Calculated properties

Compound  Case  Theory  Remark  Distance between the attacked Si and the F of the molecule [Å]
porous organosilicate glass (SiCOH) with two methyl groups to three Si (modelled as Si27C18O45H54)  reaction Si-CH3 + HF → Si-F + CH4 of one molecule with one Si-CH3 bond, at one 1.83 Å bond picked as typical, with the attacked Si bonded to 3 O and 1 C, and the leaving C to 3 H and 1 Si at angles of 110°, 110° and 112° to the bond, in the product  r²SCAN+rVV10  the glass is a bond-switching model  1.58